wet-chemical oxidation of the Ge-H bond in Ge(GeH3)2(OH)-H (cluster model for Ge) with aqueous PAA (peracetic acid), 3 additional explicit water molecules, 1 M etchant, single-step oxidation by PBE0-D3(BJ)/SMD//B3LYP-D4 (remark: this method missed its lab check) → ΔG(separated reactants → reactant complex) at 25 °C 12.2 kJ mol⁻¹, ΔGTS vs. isolated reactants (Ge–O + H–O formation, Ge–H + O–O scission, T = 25 °C) 85.2 kJ mol⁻¹, relative free energy of the product complex (PC) at 25 °C, with the sum of the isolated reactants set to zero -367.4 kJ mol⁻¹
aqueous cleavage of the Si-H bond of SiH(SiH3)2-H (a cluster model of silicon) by water (helped by ethylenediamine), 3 additional explicit H₂O, etchant at 1 mol L⁻¹, associative reaction path by PBE0-D3(BJ)/SMD//B3LYP-D4 (remark: this method missed its lab check) → ΔG(separated reactants → reactant complex) at 25 °C 28.3 kJ mol⁻¹, ΔG‡(TS1) vs. separated reactants (Si–O formation, 25 °C) 64.8 kJ mol⁻¹, Gibbs free energy of the intermediate (adduct) relative to the separated reactants at 25 °C 55.5 kJ mol⁻¹, ΔG(separated reactants → TS2) for Si–H bond cleavage with transfer of H at 25 °C 72.8 kJ mol⁻¹, relative free energy of the product complex (PC) at 25 °C, with the sum of the isolated reactants set to zero -33.0 kJ mol⁻¹
aqueous oxidation of the Si-Si bond of Si(AsH2)(SiH3)(OH)-SiH3 (a cluster model of silicon with arsenic) by H2O2, 3 extra explicit H2O, [etchant] = 1 M, multistep oxidation pathway by ωB97M-V/C-PCM//B3LYP-D4 (remark: this method missed its lab check) → ΔG(separated reactants → reactant complex) at 25 °C 29.0 kJ mol⁻¹, Gibbs free energy of the intermediate (adduct) relative to the separated reactants at 25 °C 81.7 kJ mol⁻¹, ΔG(25 °C) for separated reactants → TS2 (Si–Si and O–O cleavage with Si–O formation and H transfer) 110.6 kJ mol⁻¹, relative free energy of the product complex (PC) at 25 °C, with the sum of the isolated reactants set to zero -504.6 kJ mol⁻¹
the aqueous oxidation of the Si-H bond of Si(SiH3)(OH)2-H (a cluster model of silicon) by peracetic acid, 3 further explicit waters, etchant at 1 mol/L, multistep oxidation by LC-ωPBE-D3(BJ)/SMD//B3LYP-D4 (remark: this method missed its lab check) → ΔG(separated reactants → reactant complex) at 25 °C 15.0 kJ mol⁻¹, G_rel of the 1st TS (Si–O formation with 3-fold H transfer, 25 °C, separated reactants as reference) 71.1 kJ mol⁻¹, Gibbs free energy of the first intermediate (adduct) relative to the separated reactants at 25 °C 58.2 kJ mol⁻¹, ΔG of the second intermediate vs. separated reactants (adduct, 25 °C) 41.2 kJ mol⁻¹, Gibbs energy of the third transition state relative to the separated reactants (H-O forms, Si-H breaks, O-O breaks and 3 H transfers, 25 °C) 120.2 kJ/mol, relative free energy of the product complex (PC) at 25 °C, with the sum of the isolated reactants set to zero -439.6 kJ mol⁻¹
aq. HO2⁻ oxidation of Si(OH)3-SiH3 (Si-Si bond, Si cluster model), multistep oxidation pathway, [etchant] = 1 M, without additional explicit water by ωB97M-V/SMD//B3LYP-D4 (remark: this method missed its lab check; with so few waters the separated reactants lie too high, so the etchant seems too reactive) → ΔG(separated reactants → reactant complex) at 25 °C -30.1 kJ mol⁻¹, ΔG‡(TS1) vs. separated reactants (Si–O formation + H transfer, 25 °C) 0.7 kJ mol⁻¹, Gibbs free energy of the intermediate (adduct) relative to the separated reactants at 25 °C -32.7 kJ mol⁻¹, ΔG(25 °C) for separated reactants → TS2 (Si–Si and O–O cleavage with Si–O formation and H transfer) -7.1 kJ mol⁻¹, relative free energy of the product complex (PC) at 25 °C, with the sum of the isolated reactants set to zero -573.8 kJ mol⁻¹
Si–O bond-breaking step in the wet etching of SiO2 (modeled by the Si(OSiH3)3-OH cluster) by aqueous HF with HCl, with 3 extra water molecules treated explicitly, 1 mol L⁻¹ preassembled etchant, via an associative pathway by r²SCAN-D4/SMD//B3LYP-D4 (remark: this method missed its lab check) → ΔG(separated reactants → reactant complex) at 25 °C 20.4 kJ mol⁻¹, ΔG‡(TS1) vs. separated reactants (Si–F formation + H transfer, 25 °C) 61.8 kJ mol⁻¹, Gibbs free energy of the first intermediate (adduct) relative to the separated reactants at 25 °C 42.6 kJ mol⁻¹, ΔG of the second intermediate vs. separated reactants (adduct, 25 °C) 43.6 kJ mol⁻¹, Int3 adduct free energy vs. free reactants (25 °C) 40.7 kJ mol⁻¹, ΔG_IM4 relative to the sum of the isolated reactants (adduct, T = 25 °C) 36.8 kJ mol⁻¹
the aqueous cleavage of the Si-O bond of Si(OH)F2-OSiH3 (a cluster model of SiO2) by water, 3 further explicit waters, in pure water, associative path by ωB97M-V/SMD//B3LYP-D4 (remark: this method missed its lab check) → ΔG(separated reactants → reactant complex) at 25 °C 13.1 kJ mol⁻¹, ΔG‡(TS1) vs. separated reactants (Si–O formation, 25 °C) 24.4 kJ mol⁻¹, Gibbs free energy of the first intermediate (adduct) relative to the separated reactants at 25 °C 16.7 kJ mol⁻¹, ΔG of the second intermediate vs. separated reactants (adduct, 25 °C) 30.8 kJ mol⁻¹, free energy of the H-transfer transition state TS3 relative to the isolated reactants at 25 °C 38.6 kJ mol⁻¹, Int3 adduct free energy vs. free reactants (25 °C) 38.1 kJ mol⁻¹
the aqueous cleavage of the Si-O bond of Si(OH)-O at a bridgehead of the cage Si(OSiH2O)3SiH (a cluster model of SiO2) by H3PO4, 3 further explicit waters, etchant at 1 mol/L, associative path by PBE0-D3(BJ)/SMD//B3LYP-D4 (remark: this method missed its lab check) → ΔG(separated reactants → reactant complex) at 25 °C 15.3 kJ mol⁻¹, ΔG‡(TS1) vs. separated reactants (Si–O formation, 25 °C) 61.9 kJ mol⁻¹, Gibbs free energy of the intermediate (adduct) relative to the separated reactants at 25 °C 52.1 kJ mol⁻¹, free energy of the second transition state (Si–O bond breaking and hydrogen transfer) with respect to the isolated reactants at 25 °C 70.2 kJ mol⁻¹, relative free energy of the product complex (PC) at 25 °C, with the sum of the isolated reactants set to zero 12.2 kJ mol⁻¹
SiF3–CH3 + OH⁻(aq) (Si–C cleavage, low-k SiCOH cluster model), 2 additional explicit H₂O, etchant at 1 mol L⁻¹, associative reaction path by DLPNO-CCSD(T)/CBS//B3LYP-D4 plus ωB97M-V/SMD solvation (remark: this method missed its lab check) → ΔG(separated reactants → reactant complex) at 25 °C 33.5 kJ mol⁻¹, ΔG‡(TS1) vs. separated reactants (Si–O formation + H transfer, 25 °C) 37.3 kJ mol⁻¹, Gibbs free energy of the intermediate (adduct) relative to the separated reactants at 25 °C -56.1 kJ mol⁻¹, Gibbs energy of the second transition state relative to the separated reactants (Si-O forms, Si-C breaks and H transfer, 25 °C) 94.4 kJ/mol, relative free energy of the product complex (PC) at 25 °C, with the sum of the isolated reactants set to zero -160.1 kJ mol⁻¹
Si–H bond cleavage in the silicon cluster model SiH(SiH3)2-H by HF2⁻ in aqueous solution, 1 further explicit water, etchant at 1 mol/L, associative path by LC-ωPBE-D3(BJ)/SMD//B3LYP-D4 (remark: this method missed its lab check; with so few waters the separated reactants lie too high, so the etchant seems too reactive) → ΔG(separated reactants → reactant complex) at 25 °C 35.7 kJ mol⁻¹, ΔG‡(TS1) vs. separated reactants (Si–F formation, 25 °C) 74.0 kJ mol⁻¹, Gibbs free energy of the intermediate (adduct) relative to the separated reactants at 25 °C 70.4 kJ mol⁻¹, Gibbs energy of the second transition state relative to the separated reactants (Si-F forms, Si-H breaks and H transfer, 25 °C) 97.0 kJ/mol, relative free energy of the product complex (PC) at 25 °C, with the sum of the isolated reactants set to zero -34.4 kJ mol⁻¹
aqueous oxidation of the Si-H bond of Si(NH2)3-H (a cluster model of hydrogen-rich nitride or polysilazane) by HO2⁻, 3 extra explicit H2O, [etchant] = 1 M, multistep oxidation pathway by ωB97M-V/SMD//B3LYP-D4 (remark: this method missed its lab check) → ΔG(separated reactants → reactant complex) at 25 °C 17.0 kJ mol⁻¹, ΔG‡(TS1) vs. separated reactants (Si–O formation, 25 °C) 39.2 kJ mol⁻¹, Gibbs free energy of the intermediate (adduct) relative to the separated reactants at 25 °C 23.4 kJ mol⁻¹, relative free energy of the product complex (PC) at 25 °C, with the sum of the isolated reactants set to zero -435.2 kJ mol⁻¹
the aqueous cleavage of the Si-O bond of SiF3-OSi(CH3)3 (a cluster model of a silylated oxide or low-k film) by OH⁻, 3 further explicit waters, etchant at 1 mol/L, associative path by r²SCAN-D4/SMD//B3LYP-D4 (remark: this method missed its lab check) → ΔG(separated reactants → reactant complex) at 25 °C 31.1 kJ mol⁻¹, Gibbs free energy of the first intermediate (adduct) relative to the separated reactants at 25 °C -58.9 kJ mol⁻¹, ΔG‡(TS2) with respect to the separated reactants for Si–O bond formation at 25 °C -23.2 kJ mol⁻¹, ΔG of the second intermediate vs. separated reactants (adduct, 25 °C) -25.7 kJ mol⁻¹, TS3 Gibbs energy vs. free reactants (2 H transfers, 25 °C) 2.8 kJ mol⁻¹, Int3 adduct free energy vs. free reactants (25 °C) -12.1 kJ mol⁻¹